Relaxed structures from a DFT study of B2H6 adsorbed on bare β-Si3N4(0001)

They can include metastable forms and reference structures, such as a clean host or a free molecule. Learned potentials proposed many of the starting structures, and made any amorphous part.

A slab (B2H24N60Si45), relaxed in r2SCAN+rVV10 with the first 60 atoms held:
131
Lattice="13.1581 0 0 -6.5791 11.3953 0 0 0 28" pbc="T T F"
H 10.907 0.976 5
H 6.859 1.361 5
H 1.971 1.461 5
H 4.328 4.775 5
H 0.28 5.159 5
H 8.55 5.26 5
H -2.251 8.573 5
H 6.859 8.957 5
H 1.971 9.058 5
H 4.546 1.866 5.36
H -0.657 2.727 5.36
H 9.268 3.005 5.359
H -2.033 5.664 5.36
H 5.922 6.525 5.36
H 2.689 6.803 5.359
H 4.546 9.463 5.36
H -0.657 10.323 5.36
H -3.89 10.602 5.359
N 8.772 0 6.197
Si 10.487 0.212 6.197
Si 7.731 1.379 6.197
Si 1.52 2.207 6.197
N -0.203 2.392 6.197
N 4.609 2.426 6.197
N 8.752 2.779 6.197
N 2.193 3.798 6.197
Si 3.908 4.011 6.197
Si 1.152 5.177 6.197
Si 8.099 6.006 6.197
N -1.97 6.225 6.197
N 6.376 6.191 6.197
N 2.173 6.577 6.197
N -4.386 7.597 6.197
Si -2.672 7.809 6.197
Si 7.731 8.975 6.197
Si 1.52 9.804 6.197
N -0.203 9.989 6.197
N 4.609 10.023 6.197
N -4.406 10.375 6.197
N 4.386 0 7.649
N 10.985 1.02 7.649
N 1.97 1.372 7.649
N 6.782 1.406 7.649
Si 5.059 1.591 7.649
Si -1.152 2.42 7.649
Si 9.251 3.586 7.649
N -2.193 3.799 7.649
N 4.406 4.818 7.649
N 0.203 5.205 7.649
N 8.549 5.171 7.649
Si -1.52 5.389 7.649
Si 5.427 6.218 7.649
Si 2.672 7.384 7.649
N 4.386 7.597 7.649
N -2.173 8.617 7.649
N 1.97 8.969 7.649
N 6.782 9.003 7.649
Si 5.059 9.188 7.649
Si -1.152 10.017 7.649
Si -3.908 11.183 7.649
N 8.771 0.001 9.117
Si 10.503 0.189 9.074
Si 7.747 1.406 9.073
Si 1.486 2.203 9.09
N -0.235 2.358 9.113
N 4.657 2.415 9.116
N 8.736 2.823 9.114
N 2.196 3.795 9.117
Si 3.922 3.982 9.072
Si 1.17 5.199 9.071
Si 8.066 6.004 9.073
N -1.926 6.215 9.114
N 6.344 6.157 9.115
N 2.159 6.62 9.113
N -4.385 7.595 9.12
Si -2.654 7.779 9.071
Si 7.748 8.998 9.068
Si 1.49 9.805 9.073
N -0.234 9.951 9.115
N 4.656 10.015 9.115
N -4.416 10.411 9.112
N 10.896 1.037 10.543
N 6.818 1.327 10.55
N 4.323 4.826 10.545
N 0.236 5.124 10.539
N 8.599 5.237 10.546
N -2.258 8.623 10.549
N 6.818 8.923 10.542
N 2.023 9.041 10.547
N 2.012 1.427 10.554
Si 5.083 1.58 10.638
Si -1.159 2.411 10.646
Si 9.256 3.611 10.635
N -2.192 3.797 10.588
Si -1.492 5.37 10.634
Si 5.4 6.204 10.637
Si 2.667 7.409 10.637
N 4.384 7.598 10.593
Si 5.081 9.176 10.636
Si -1.171 9.998 10.637
Si -3.905 11.212 10.619
N -2.19 11.392 10.596
Si 7.963 1.469 11.792
Si 3.853 3.771 11.788
Si 1.382 5.251 11.781
Si 7.908 6.146 11.794
Si -2.702 7.557 11.789
Si -5.197 9.041 11.78
Si 1.333 9.959 11.793
Si 3.882 11.375 11.792
Si 1.354 2.269 11.898
N -0.246 2.341 12.039
N 4.637 2.396 12.04
N 8.761 2.832 12.043
N -1.929 6.182 12.043
N 6.329 6.183 12.042
N 2.171 6.621 12.035
N -0.248 9.973 12.045
N 4.658 9.998 12.043
N -4.381 10.4 12.031
N 2.185 3.797 12.25
N 8.779 0.001 12.26
N 8.776 7.585 12.261
H 2.269 1.459 13.084
B 1.878 0.759 14.035
H 0.772 0.361 14.101
H -3.751 11.281 14.154
H 4.182 1.182 14.967
H 2.164 1.525 15.071
B 3.148 0.653 15.196
H 2.924 0.026 16.179

A slab (B2H24N60Si45), relaxed in r2SCAN+rVV10 with the first 60 atoms held:
131
Lattice="13.1581 0 0 -6.5791 11.3953 0 0 0 28" pbc="T T F"
H 10.907 0.976 5
H 6.859 1.361 5
H 1.971 1.461 5
H 4.328 4.775 5
H 0.28 5.159 5
H 8.55 5.26 5
H -2.251 8.573 5
H 6.859 8.957 5
H 1.971 9.058 5
H 4.546 1.866 5.36
H -0.657 2.727 5.36
H 9.268 3.005 5.359
H -2.033 5.664 5.36
H 5.922 6.525 5.36
H 2.689 6.803 5.359
H 4.546 9.463 5.36
H -0.657 10.323 5.36
H -3.89 10.602 5.359
N 8.772 0 6.197
Si 10.487 0.212 6.197
Si 7.731 1.379 6.197
Si 1.52 2.207 6.197
N -0.203 2.392 6.197
N 4.609 2.426 6.197
N 8.752 2.779 6.197
N 2.193 3.798 6.197
Si 3.908 4.011 6.197
Si 1.152 5.177 6.197
Si 8.099 6.006 6.197
N -1.97 6.225 6.197
N 6.376 6.191 6.197
N 2.173 6.577 6.197
N -4.386 7.597 6.197
Si -2.672 7.809 6.197
Si 7.731 8.975 6.197
Si 1.52 9.804 6.197
N -0.203 9.989 6.197
N 4.609 10.023 6.197
N -4.406 10.375 6.197
N 4.386 0 7.649
N 10.985 1.02 7.649
N 1.97 1.372 7.649
N 6.782 1.406 7.649
Si 5.059 1.591 7.649
Si -1.152 2.42 7.649
Si 9.251 3.586 7.649
N -2.193 3.799 7.649
N 4.406 4.818 7.649
N 0.203 5.205 7.649
N 8.549 5.171 7.649
Si -1.52 5.389 7.649
Si 5.427 6.218 7.649
Si 2.672 7.384 7.649
N 4.386 7.597 7.649
N -2.173 8.617 7.649
N 1.97 8.969 7.649
N 6.782 9.003 7.649
Si 5.059 9.188 7.649
Si -1.152 10.017 7.649
Si -3.908 11.183 7.649
N 8.771 -0.001 9.118
Si 10.503 0.187 9.074
Si 7.747 1.405 9.072
Si 1.486 2.201 9.093
N -0.234 2.357 9.113
N 4.657 2.416 9.117
N 8.735 2.822 9.113
N 2.195 3.794 9.117
Si 3.92 3.981 9.068
Si 1.169 5.198 9.071
Si 8.067 6.005 9.072
N -1.925 6.215 9.114
N 6.345 6.157 9.114
N 2.158 6.619 9.112
N -4.384 7.596 9.119
Si -2.654 7.78 9.072
Si 7.748 8.999 9.069
Si 1.488 9.803 9.073
N -0.235 9.952 9.116
N 4.654 10.014 9.114
N -4.417 10.413 9.111
N 10.895 1.036 10.543
N 6.819 1.327 10.549
N 4.322 4.828 10.537
N 0.235 5.121 10.54
N 8.598 5.237 10.545
N -2.256 8.622 10.549
N 6.815 8.917 10.541
N 2.021 9.037 10.549
N 4.389 -0.001 10.601
N 2.014 1.429 10.561
Si 5.085 1.579 10.637
Si -1.163 2.412 10.644
Si 9.254 3.612 10.634
N 10.964 3.799 10.586
Si -1.493 5.371 10.634
Si 5.402 6.205 10.634
Si 2.666 7.405 10.637
N 4.383 7.596 10.592
Si 5.08 9.174 10.635
Si -1.173 10 10.639
Si -3.908 11.208 10.625
Si 7.967 1.468 11.789
Si 3.854 3.776 11.775
Si 1.38 5.243 11.782
Si 7.905 6.145 11.794
Si -2.706 7.558 11.791
Si -5.2 9.043 11.781
Si 1.334 9.959 11.793
Si 3.883 11.374 11.791
Si 1.346 2.264 11.906
N -0.254 2.348 12.04
N 4.652 2.409 12.042
N 8.76 2.833 12.043
N -1.931 6.184 12.043
N 6.326 6.174 12.042
N 2.176 6.61 12.034
N -0.246 9.978 12.046
N 4.655 9.995 12.041
N -4.383 10.395 12.028
N 2.19 3.786 12.249
N 8.78 0.002 12.26
N 8.772 7.582 12.261
H 1.94 1.168 13.084
H 3.629 1.626 14.034
H -2.45 11.059 14.148
B 2.355 1.499 14.214
H 2.303 0.348 14.8
B 3.64 0.52 14.799
H 1.816 2.368 14.804
H 3.971 0.803 15.904

A slab (B2H24N60Si45), relaxed in r2SCAN+rVV10 with the first 60 atoms held:
131
Lattice="13.1581 0 0 -6.5791 11.3953 0 0 0 28" pbc="T T F"
H 10.907 0.976 5
H 6.859 1.361 5
H 1.971 1.461 5
H 4.328 4.775 5
H 0.28 5.159 5
H 8.55 5.26 5
H -2.251 8.573 5
H 6.859 8.957 5
H 1.971 9.058 5
H 4.546 1.866 5.36
H -0.657 2.727 5.36
H 9.268 3.005 5.359
H -2.033 5.664 5.36
H 5.922 6.525 5.36
H 2.689 6.803 5.359
H 4.546 9.463 5.36
H -0.657 10.323 5.36
H -3.89 10.602 5.359
N 8.772 0 6.197
Si 10.487 0.212 6.197
Si 7.731 1.379 6.197
Si 1.52 2.207 6.197
N -0.203 2.392 6.197
N 4.609 2.426 6.197
N 8.752 2.779 6.197
N 2.193 3.798 6.197
Si 3.908 4.011 6.197
Si 1.152 5.177 6.197
Si 8.099 6.006 6.197
N -1.97 6.225 6.197
N 6.376 6.191 6.197
N 2.173 6.577 6.197
N -4.386 7.597 6.197
Si -2.672 7.809 6.197
Si 7.731 8.975 6.197
Si 1.52 9.804 6.197
N -0.203 9.989 6.197
N 4.609 10.023 6.197
N -4.406 10.375 6.197
N 4.386 0 7.649
N 10.985 1.02 7.649
N 1.97 1.372 7.649
N 6.782 1.406 7.649
Si 5.059 1.591 7.649
Si -1.152 2.42 7.649
Si 9.251 3.586 7.649
N -2.193 3.799 7.649
N 4.406 4.818 7.649
N 0.203 5.205 7.649
N 8.549 5.171 7.649
Si -1.52 5.389 7.649
Si 5.427 6.218 7.649
Si 2.672 7.384 7.649
N 4.386 7.597 7.649
N -2.173 8.617 7.649
N 1.97 8.969 7.649
N 6.782 9.003 7.649
Si 5.059 9.188 7.649
Si -1.152 10.017 7.649
Si -3.908 11.183 7.649
N 8.77 0 9.116
Si 10.501 0.187 9.071
Si 7.746 1.406 9.073
Si 1.488 2.202 9.091
N -0.234 2.357 9.114
N 4.657 2.416 9.115
N 8.735 2.823 9.114
N 2.196 3.795 9.116
Si 3.922 3.982 9.072
Si 1.17 5.198 9.071
Si 8.065 6.005 9.073
N -1.926 6.214 9.114
N 6.344 6.157 9.116
N 2.159 6.62 9.113
N -4.386 7.595 9.119
Si -2.655 7.779 9.072
Si 7.748 9 9.069
Si 1.489 9.804 9.072
N -0.233 9.95 9.115
N 4.656 10.015 9.116
N -4.418 10.414 9.11
N 10.89 1.037 10.54
N 6.817 1.328 10.549
N 4.323 4.825 10.546
N 0.236 5.12 10.539
N 8.597 5.237 10.546
N -2.256 8.62 10.548
N 6.819 8.92 10.544
N 2.025 9.041 10.548
N 2.013 1.429 10.562
Si 5.081 1.577 10.637
Si -1.168 2.411 10.64
Si 9.252 3.612 10.635
N 10.963 3.799 10.586
Si -1.493 5.372 10.634
Si 5.401 6.203 10.638
Si 2.668 7.409 10.638
N 4.385 7.599 10.597
Si 5.085 9.176 10.638
Si -1.174 9.998 10.636
Si -3.904 11.208 10.623
N -2.189 11.391 10.587
Si 7.961 1.469 11.791
Si 3.854 3.767 11.786
Si 1.382 5.251 11.779
Si 7.907 6.149 11.795
Si -2.703 7.559 11.792
Si -5.191 9.047 11.781
Si 1.329 9.957 11.792
Si 3.873 11.373 11.784
Si 1.35 2.277 11.897
N -0.254 2.34 12.036
N 4.633 2.39 12.042
N 8.763 2.829 12.043
N -1.929 6.184 12.043
N 6.328 6.178 12.043
N 2.171 6.62 12.035
N -0.25 9.972 12.044
N 4.665 10.006 12.045
N -4.375 10.4 12.026
N 2.185 3.794 12.244
N 8.775 0 12.259
N 8.776 7.585 12.262
H 1.997 1.226 13.138
H 0.281 0.632 14.086
B 1.344 1.368 14.196
H 1.171 2.444 14.645
H -5.489 10.232 14.627
H 2.057 0.592 14.971
B -5.678 11.324 15.038
H 0.388 0.162 16.082

A slab (B2H24N60Si45), relaxed in r2SCAN+rVV10 with the first 60 atoms held:
131
Lattice="13.1581 0 0 -6.5791 11.3953 0 0 0 28" pbc="T T F"
H 10.907 0.976 5
H 6.859 1.361 5
H 1.971 1.461 5
H 4.328 4.775 5
H 0.28 5.159 5
H 8.55 5.26 5
H -2.251 8.573 5
H 6.859 8.957 5
H 1.971 9.058 5
H 4.546 1.866 5.36
H -0.657 2.727 5.36
H 9.268 3.005 5.359
H -2.033 5.664 5.36
H 5.922 6.525 5.36
H 2.689 6.803 5.359
H 4.546 9.463 5.36
H -0.657 10.323 5.36
H -3.89 10.602 5.359
N 8.772 0 6.197
Si 10.487 0.212 6.197
Si 7.731 1.379 6.197
Si 1.52 2.207 6.197
N -0.203 2.392 6.197
N 4.609 2.426 6.197
N 8.752 2.779 6.197
N 2.193 3.798 6.197
Si 3.908 4.011 6.197
Si 1.152 5.177 6.197
Si 8.099 6.006 6.197
N -1.97 6.225 6.197
N 6.376 6.191 6.197
N 2.173 6.577 6.197
N -4.386 7.597 6.197
Si -2.672 7.809 6.197
Si 7.731 8.975 6.197
Si 1.52 9.804 6.197
N -0.203 9.989 6.197
N 4.609 10.023 6.197
N -4.406 10.375 6.197
N 4.386 0 7.649
N 10.985 1.02 7.649
N 1.97 1.372 7.649
N 6.782 1.406 7.649
Si 5.059 1.591 7.649
Si -1.152 2.42 7.649
Si 9.251 3.586 7.649
N -2.193 3.799 7.649
N 4.406 4.818 7.649
N 0.203 5.205 7.649
N 8.549 5.171 7.649
Si -1.52 5.389 7.649
Si 5.427 6.218 7.649
Si 2.672 7.384 7.649
N 4.386 7.597 7.649
N -2.173 8.617 7.649
N 1.97 8.969 7.649
N 6.782 9.003 7.649
Si 5.059 9.188 7.649
Si -1.152 10.017 7.649
Si -3.908 11.183 7.649
N 8.772 0.001 9.116
Si 10.503 0.189 9.074
Si 7.746 1.406 9.073
Si 1.487 2.203 9.09
N -0.233 2.358 9.112
N 4.657 2.415 9.116
N 8.736 2.822 9.113
N 2.197 3.796 9.116
Si 3.923 3.982 9.072
Si 1.171 5.199 9.071
Si 8.066 6.004 9.073
N -1.925 6.215 9.114
N 6.345 6.157 9.115
N 2.159 6.621 9.113
N -4.384 7.595 9.118
Si -2.654 7.78 9.072
Si 7.749 8.998 9.066
Si 1.489 9.806 9.072
N -0.234 9.952 9.116
N 4.657 10.016 9.116
N -4.418 10.413 9.113
N 10.898 1.036 10.543
N 6.818 1.324 10.55
N 4.323 4.829 10.544
N 0.238 5.125 10.539
N 8.6 5.235 10.545
N 6.818 8.913 10.537
N 2.028 9.043 10.546
N 2.015 1.432 10.558
Si 5.083 1.579 10.64
Si -1.159 2.412 10.642
Si 9.257 3.61 10.634
N -2.191 3.798 10.585
Si -1.49 5.37 10.634
Si 5.402 6.205 10.636
Si 2.668 7.41 10.637
N 4.385 7.6 10.595
N -2.259 8.623 10.551
Si 5.084 9.176 10.636
Si -1.173 10 10.639
Si -3.909 11.213 10.626
N -2.193 11.391 10.6
Si 7.965 1.467 11.791
Si 3.858 3.774 11.788
Si 1.383 5.257 11.781
Si 7.909 6.143 11.794
Si -2.698 7.556 11.792
Si -5.193 9.034 11.771
Si 1.334 9.958 11.792
Si 3.884 11.374 11.791
Si 1.357 2.283 11.896
N -0.244 2.352 12.034
N 4.645 2.402 12.04
N 8.764 2.829 12.042
N -1.925 6.181 12.045
N 6.33 6.182 12.042
N 2.169 6.628 12.036
N -0.246 9.972 12.043
N 4.674 10.004 12.045
N -4.405 10.405 12.032
N 8.782 -0.001 12.259
N 2.19 3.804 12.251
N 8.78 7.582 12.26
H 2.17 1.461 13.155
H -5.613 11.357 13.956
B 1.976 0.744 14.153
H 2.994 0.269 14.511
H -0.506 1.207 14.572
B 0.463 0.66 14.973
H 1.443 1.543 15.054
H -6.08 11.383 15.95

A slab (B2H24N60Si45), relaxed in r2SCAN+rVV10 with the first 60 atoms held:
131
Lattice="13.1581 0 0 -6.5791 11.3953 0 0 0 28" pbc="T T F"
H 10.907 0.976 5
H 6.859 1.361 5
H 1.971 1.461 5
H 4.328 4.775 5
H 0.28 5.159 5
H 8.55 5.26 5
H -2.251 8.573 5
H 6.859 8.957 5
H 1.971 9.058 5
H 4.546 1.866 5.36
H -0.657 2.727 5.36
H 9.268 3.005 5.359
H -2.033 5.664 5.36
H 5.922 6.525 5.36
H 2.689 6.803 5.359
H 4.546 9.463 5.36
H -0.657 10.323 5.36
H -3.89 10.602 5.359
N 8.772 0 6.197
Si 10.487 0.212 6.197
Si 7.731 1.379 6.197
Si 1.52 2.207 6.197
N -0.203 2.392 6.197
N 4.609 2.426 6.197
N 8.752 2.779 6.197
N 2.193 3.798 6.197
Si 3.908 4.011 6.197
Si 1.152 5.177 6.197
Si 8.099 6.006 6.197
N -1.97 6.225 6.197
N 6.376 6.191 6.197
N 2.173 6.577 6.197
N -4.386 7.597 6.197
Si -2.672 7.809 6.197
Si 7.731 8.975 6.197
Si 1.52 9.804 6.197
N -0.203 9.989 6.197
N 4.609 10.023 6.197
N -4.406 10.375 6.197
N 4.386 0 7.649
N 10.985 1.02 7.649
N 1.97 1.372 7.649
N 6.782 1.406 7.649
Si 5.059 1.591 7.649
Si -1.152 2.42 7.649
Si 9.251 3.586 7.649
N -2.193 3.799 7.649
N 4.406 4.818 7.649
N 0.203 5.205 7.649
N 8.549 5.171 7.649
Si -1.52 5.389 7.649
Si 5.427 6.218 7.649
Si 2.672 7.384 7.649
N 4.386 7.597 7.649
N -2.173 8.617 7.649
N 1.97 8.969 7.649
N 6.782 9.003 7.649
Si 5.059 9.188 7.649
Si -1.152 10.017 7.649
Si -3.908 11.183 7.649
Si 10.503 0.186 9.072
Si 7.751 1.398 9.069
Si 1.485 2.208 9.072
N -0.233 2.36 9.112
N 4.649 2.412 9.115
N 8.735 2.82 9.11
N 2.193 3.795 9.12
Si 3.921 3.983 9.072
Si 1.165 5.202 9.073
Si 8.069 6.011 9.07
N -1.923 6.218 9.113
N 6.346 6.157 9.112
N 2.162 6.611 9.108
N -4.384 7.604 9.118
Si -2.652 7.78 9.087
Si 7.746 9.001 9.071
Si 1.508 9.796 9.106
N -0.222 9.965 9.113
N 4.648 10.011 9.111
N -4.415 10.418 9.115
N 2.199 11.391 9.117
N 10.906 1.037 10.536
N 6.816 1.318 10.542
N 2.015 1.432 10.546
N 4.329 4.813 10.547
N 0.23 5.115 10.542
N 8.603 5.245 10.534
N 6.811 8.936 10.542
N 4.389 -0.001 10.629
Si 5.094 1.591 10.633
Si -1.181 2.414 10.63
Si 9.246 3.62 10.631
N 10.961 3.803 10.587
Si -1.508 5.385 10.643
Si 5.403 6.201 10.637
Si 2.668 7.401 10.631
N 4.385 7.594 10.585
N -2.235 8.63 10.558
N 1.965 9.005 10.571
Si 5.073 9.175 10.633
Si -1.177 10.007 10.567
Si -3.918 11.206 10.632
Si 7.99 1.465 11.764
Si 1.319 2.347 11.793
Si 3.867 3.764 11.796
Si 1.37 5.24 11.787
Si 7.909 6.157 11.779
Si -5.208 9.045 11.787
Si 3.868 11.39 11.791
Si -2.668 7.626 11.888
N -0.259 2.374 12.04
N 4.641 2.382 12.047
N 8.738 2.853 12.032
N -1.914 6.215 12.034
N 6.33 6.166 12.037
N 2.221 6.568 12.024
N -0.193 10.012 12.004
N 4.632 10.001 12.027
N -4.393 10.407 12.039
Si 1.529 9.773 12.053
N 8.786 0.026 12.234
N 8.762 7.589 12.238
N 2.19 3.775 12.263
H -2.149 10.622 13.142
H 1.908 9.009 13.243
B -0.781 10.487 13.231
H -2.313 8.539 13.289
H 6.218 0.007 13.879
B -2.124 9.598 13.912
H -0.911 9.483 14.24
H -2.839 9.772 14.835
